W7Ta in I4/mmm, No. 139 by DFT (PBEsol) => computed energy band gap 0.00 eV
Ga5CdFe in Ama2, No. 40, lattice fixed to that of FeAl5Cd by r2SCAN meta-GGA => avg. NN distance r_NN 2.504 Å, ⟨d_NN⟩ (Ga site, 11-fold coordination) 2.795 Å
Sn4AgAu15 in P4/mmm, No. 123 by PET-OMat-S (machine-learned potential) (remark: without LO-TO splitting) => top zone-centre optical mode 130 1/cm
cubic MnCsCl3, biaxially strained by -1.5% in the (001) plane by r2SCAN meta-GGA => total magnetic moment per atom 0.00 Bohr magnetons per atom
BaPdZn3 in Pm-3m by r2SCAN meta-GGA => volume per atom 23.4 A^3/atom
Zn2SeTe in R3m by Stillinger-Weber (force field) => volume per atom 25.6 A^3/atom
BeCdPb2Se4 in P3m1, No. 156 by HSE06 hybrid DFT => length of lattice vector a 4.133 Å, lattice constant c 16.16 Å, ρ 5.916 g/cc, avg. NN distance r_NN 2.608 Å
Sn3In in I-42d, No. 122 by AM05 => heat of formation 0.01 eV per atom